LiPaCSe (R-3m) was studied in r²SCAN, where its nearest neighbours (Pa–C) equals 2.31 Å and its nearest neighbours (Li–Se) equals 2.46 Å.